compound & space group & system & theory & result \\
\hline
Cs4O4Sn & P21/c & temperature: 300 & Boltzmann equation in r²SCAN & ⟨Γ/ω⟩ (phonon BTE, r2SCAN, 300 K) 8.70 % \\
CMnN2 & R-3m & temperature: 300 & Boltzmann equation in r²SCAN & ⟨Γ/ω⟩ (phonon BTE, r2SCAN, 300 K) 2.40 %; off-diagonal share of the lattice thermal conductivity at 300 K from r2SCAN Boltzmann transport 4.00 % \\
Cr3FeO12Tb4 & P-1 & temperature: 300 & Boltzmann equation in r²SCAN+rVV10 & ⟨Γ/ω⟩ (phonon BTE, r2SCAN, 300 K) 1.68 %; off-diagonal share of the lattice thermal conductivity at 300 K from r2SCAN Boltzmann transport 5.29 % \\
Tl2O & R-3m & temperature: 300 & Boltzmann equation in r²SCAN+rVV10 & ⟨Γ/ω⟩ (phonon BTE, r2SCAN, 300 K) 14.29 % \\
O10Sn3Zn4 & Pmn21 & temperature: 300 & Boltzmann equation in r²SCAN & ⟨Γ/ω⟩ (phonon BTE, r2SCAN, 300 K) 0.89 %; off-diagonal share of the lattice thermal conductivity at 300 K from r2SCAN Boltzmann transport 3.45 % \\
Hg2KRbSb2SeTe5 & Pmn21 & temperature: 300 & Boltzmann equation in r²SCAN & ⟨Γ/ω⟩ (phonon BTE, r2SCAN, 300 K) 8.10 % \\
SrTeO3 & Pnnm & temperature: 300 & Boltzmann equation in r²SCAN & ⟨Γ/ω⟩ (phonon BTE, r2SCAN, 300 K) 7.20 %; off-diagonal share of the lattice thermal conductivity at 300 K from r2SCAN Boltzmann transport 71.50 % \\
Ge7MnO16 & Immm & temperature: 300 & Boltzmann equation in r²SCAN & ⟨Γ/ω⟩ (phonon BTE, r2SCAN, 300 K) 0.83 % \\
B2O3 & Ia-3 & temperature: 300 & Boltzmann equation in r²SCAN & ⟨Γ/ω⟩ (phonon BTE, r2SCAN, 300 K) 24.60 % \\
garnet La3Li3O12Te2 & - & temperature: 300 & Boltzmann equation in r²SCAN & ⟨Γ/ω⟩ (phonon BTE, r2SCAN, 300 K) 1.69 %; off-diagonal share of the lattice thermal conductivity at 300 K from r2SCAN Boltzmann transport 12.81 % \\
CrO6Rh3 & R3 & temperature: 300 & Boltzmann equation in r²SCAN & ⟨Γ/ω⟩ (phonon BTE, r2SCAN, 300 K) 0.40 %; off-diagonal share of the lattice thermal conductivity at 300 K from r2SCAN Boltzmann transport 0.00 % \\
CsNaO6V2 & C2/c & temperature: 300 & Boltzmann equation in r²SCAN & ⟨Γ/ω⟩ (phonon BTE, r2SCAN, 300 K) 8.80 % \\
GaGe2Mn2N5 & C222 & temperature: 300 & Boltzmann equation in r²SCAN & ⟨Γ/ω⟩ (phonon BTE, r2SCAN, 300 K) 0.50 %; off-diagonal share of the lattice thermal conductivity at 300 K from r2SCAN Boltzmann transport 0.68 % \\
K2LiAsO4 & P21/c & temperature: 300 & Boltzmann equation in r²SCAN & ⟨Γ/ω⟩ (phonon BTE, r2SCAN, 300 K) 12.70 % \\
Ge3MnO8 & Immm & temperature: 300 & Boltzmann equation in r²SCAN & ⟨Γ/ω⟩ (phonon BTE, r2SCAN, 300 K) 0.80 %; off-diagonal share of the lattice thermal conductivity at 300 K from r2SCAN Boltzmann transport 1.00 % \\
KNa5O2S6V2 & P21/m & temperature: 300 & Boltzmann equation in r²SCAN & ⟨Γ/ω⟩ (phonon BTE, r2SCAN, 300 K) 8.57 % \\